{"formula": "Na2TiTeO6", "sg": "R3", "case": "-2.4% biaxial strain in the (0001) plane, other dimensions held", "xc": "MACE-MPA-0 (machine-learned potential)", "energy relative to the unstrained cell [meV/atom]": 13.30, "mean in-plane stress, positive in tension [GPa]": -7.174}
{"formula": "beta-BMn", "case": "-2% (100) biaxial strain", "xc": "PET-OMat-S (machine-learned potential)", "energy relative to the unstrained cell [meV/atom]": 9.889, "mean in-plane stress, positive in tension [GPa]": -9.499}
{"formula": "orthorhombic H3Na2Rb", "sg": "No. 71", "case": "+0.75% uniaxial strain parallel to [001]", "xc": "r²SCAN", "energy relative to the unstrained cell [meV/atom]": 0.103, "uniaxial stress, positive in tension [GPa]": 0.235}
{"formula": "rhombohedral Al2In2PSb3", "sg": "No. 160", "case": "-1% (0001) biaxial strain", "xc": "PET-OMat-S (machine-learned potential)", "energy relative to the unstrained cell [meV/atom]": 1.725, "mean in-plane stress, positive in tension [GPa]": -0.913}
{"formula": "rhombohedral AsBeK2PRb2", "sg": "No. 160", "case": "-3% uniaxial strain parallel to [11-20]", "xc": "r²SCAN+D4", "energy relative to the unstrained cell [meV/atom]": 2.492, "uniaxial stress, positive in tension [GPa]": -0.760}
{"formula": "Zr2SSe2Te", "sg": "Pm", "case": "+1.6% uniaxial strain along [001]", "xc": "HSE06+D3(BJ)", "energy relative to the unstrained cell [meV/atom]": 2.058, "uniaxial stress, positive in tension [GPa]": 1.700}
{"formula": "SnGeSiO6", "sg": "P312", "case": "-1.5% biaxial strain in the (0001) plane", "xc": "GGA-PBEsol", "energy relative to the unstrained cell [meV/atom]": 6.818, "mean in-plane stress, positive in tension [GPa]": -7.666}
{"formula": "beta-GaSe", "sg": "No. 194", "case": "(10-10) in-plane biaxial strain of +2%, no out-of-plane cell relaxation", "xc": "r²SCAN+D3(BJ)", "energy relative to the unstrained cell [meV/atom]": 4.378, "mean in-plane stress, positive in tension [GPa]": 1.342}
{"formula": "GaAl4P5", "sg": "I-4", "case": "+1% biaxial strain in the (110) plane", "xc": "GFN1-xTB (tight binding)", "energy relative to the unstrained cell [meV/atom]": 1.565, "mean in-plane stress, positive in tension [GPa]": 1.163}
{"formula": "trigonal SSe2Sr3", "sg": "No. 164", "case": "+0.5% uniaxial strain parallel to [1-100]", "xc": "optB86b-vdW", "energy relative to the unstrained cell [meV/atom]": 0.131, "uniaxial stress, positive in tension [GPa]": 0.332}
{"formula": "orthorhombic BaCu2GeSe4", "sg": "No. 23", "case": "-0.75% (001) biaxial strain", "xc": "LDA", "energy relative to the unstrained cell [meV/atom]": 0.717, "mean in-plane stress, positive in tension [GPa]": -0.607}
{"formula": "rhombohedral KNbO3", "sg": "No. 160", "case": "(11-20) in-plane biaxial strain of +2.4%, no out-of-plane cell relaxation", "xc": "r²SCAN", "energy relative to the unstrained cell [meV/atom]": 11.36, "mean in-plane stress, positive in tension [GPa]": 5.762}
{"formula": "BaGaAlSe4", "sg": "P4/nbm", "case": "+1.5% biaxial strain in the (001) plane", "xc": "r²SCAN+D3(BJ)-ATM+SOC", "energy relative to the unstrained cell [meV/atom]": 2.411, "mean in-plane stress, positive in tension [GPa]": 0.875}
{"formula": "SiP", "sg": "P-3m1", "case": "+1% biaxial strain in the (0001) plane", "xc": "LDA", "energy relative to the unstrained cell [meV/atom]": 2.161, "mean in-plane stress, positive in tension [GPa]": 1.782}
{"formula": "Al2Sn2Se3S", "sg": "Fmm2", "case": "-1.5% uniaxial strain along [010]", "xc": "PET-OMat-S (machine-learned potential)", "energy relative to the unstrained cell [meV/atom]": 0.622, "uniaxial stress, positive in tension [GPa]": -0.489}
{"formula": "alpha-C3Mg2", "case": "applied [001]–[010] shear of +6.75%", "xc": "PET-MAD-S 1.6 (machine-learned potential)", "energy relative to the unstrained cell [meV/atom]": 4.888, "shear stress [GPa]": 1.801}
{"formula": "trigonal BGaP2", "sg": "No. 156", "case": "+2% uniaxial deformation along [1-100], cell otherwise fixed", "xc": "MS-PBEl", "remark": "doubtful: the cells may differ in a second way, such as a distortion that only some of them made, so their differences needn't come from the stated change", "energy relative to the unstrained cell [meV/atom]": 3.520, "uniaxial stress, positive in tension [GPa]": 3.908}
{"formula": "Cd2HgSe3", "sg": "Cc", "case": "+0.75% biaxial strain in the (001) plane", "xc": "GGA-PBEsol", "energy relative to the unstrained cell [meV/atom]": 0.753, "mean in-plane stress, positive in tension [GPa]": 0.595}
{"formula": "trigonal IO6PtRb", "sg": "No. 149", "case": "+0.8% (11-20) biaxial strain", "xc": "r²SCAN", "energy relative to the unstrained cell [meV/atom]": 0.629, "mean in-plane stress, positive in tension [GPa]": 0.754}
{"formula": "monoclinic F8SiSr2", "sg": "No. 12", "case": "+2% uniaxial strain parallel to [001]", "xc": "r²SCAN+D4", "energy relative to the unstrained cell [meV/atom]": 1.976, "uniaxial stress, positive in tension [GPa]": 2.228}
{"formula": "tetragonal HfO2", "sg": "No. 137", "case": "+1.2% (100) biaxial strain", "xc": "PET-MAD-S 1.6+D3(BJ) (machine-learned potential)", "energy relative to the unstrained cell [meV/atom]": 3.222, "mean in-plane stress, positive in tension [GPa]": 3.699}
{"formula": "Ge2SSe3", "sg": "Cm", "case": "-3.6% biaxial strain in the (001) plane, other dimensions held", "xc": "rVV10", "energy relative to the unstrained cell [meV/atom]": 15.91, "mean in-plane stress, positive in tension [GPa]": -2.698}
{"formula": "trigonal Al3Ga2InSb6", "sg": "No. 156", "case": "+1% (11-20) biaxial strain", "xc": "r²SCAN+SOC", "energy relative to the unstrained cell [meV/atom]": 2.078, "mean in-plane stress, positive in tension [GPa]": 1.091}
{"formula": "hcp Ir", "sg": "No. 194", "case": "+1.2% (11-20) biaxial strain", "xc": "GFN1-xTB (tight binding)", "energy relative to the unstrained cell [meV/atom]": 5.908, "mean in-plane stress, positive in tension [GPa]": 4.585}
{"formula": "tetragonal Cl2FRb", "sg": "No. 123", "case": "+1% uniaxial deformation along [100], cell otherwise fixed", "xc": "GGA-PBEsol", "energy relative to the unstrained cell [meV/atom]": 0.234, "uniaxial stress, positive in tension [GPa]": 0.279}
{"formula": "orthorhombic MoO8V2", "sg": "No. 35", "case": "+2% uniaxial deformation along [001], cell otherwise fixed", "xc": "GGA-PBEsol", "energy relative to the unstrained cell [meV/atom]": 0.755, "uniaxial stress, positive in tension [GPa]": 0.855}
{"formula": "tetragonal AgCl4Cs5", "sg": "No. 139", "case": "-0.8% uniaxial strain parallel to [001]", "xc": "GGA-PBEsol", "energy relative to the unstrained cell [meV/atom]": 0.248, "uniaxial stress, positive in tension [GPa]": -0.238}
{"formula": "rhombohedral Hg4Se2Te3Zn", "sg": "No. 160", "case": "-1% (11-20) biaxial strain", "xc": "rev-vdW-DF2", "energy relative to the unstrained cell [meV/atom]": 1.069, "mean in-plane stress, positive in tension [GPa]": -0.575}
{"formula": "trigonal Br6CsLiRbRh", "sg": "No. 156", "case": "+1.5% (11-20) biaxial strain", "xc": "AM05", "energy relative to the unstrained cell [meV/atom]": 0.998, "mean in-plane stress, positive in tension [GPa]": 0.314}
{"formula": "1T-HfS2", "sg": "No. 164", "case": "+3% uniaxial strain parallel to [1-100]", "xc": "r²SCAN+D3(BJ)", "energy relative to the unstrained cell [meV/atom]": 8.624, "uniaxial stress, positive in tension [GPa]": 4.219}
{"formula": "trigonal AlAs2Ga3P2", "sg": "No. 156", "case": "+2.4% uniaxial strain parallel to [1-100]", "xc": "GGA-PBEsol", "energy relative to the unstrained cell [meV/atom]": 4.675, "uniaxial stress, positive in tension [GPa]": 2.919}
{"formula": "zinc blende GeSi", "case": "-1.2% (110) biaxial strain", "xc": "Tersoff (force field)", "energy relative to the unstrained cell [meV/atom]": 3.749, "mean in-plane stress, positive in tension [GPa]": -2.395}